Calculated properties

MACE-MPA-0 (machine-learned potential) predicts that Pb2SeS in P4/mmm, No. 123 (remark: doubtful: the cell and its end members may not have kept one structure) has a mixing energy relative to PbS and PbSe in the Fm-3m structure of 7.362 meV atom⁻¹.